[DFT-PBE] AlAsGa3N3 (space group Cm): ΔE_f = -0.36 eV atom⁻¹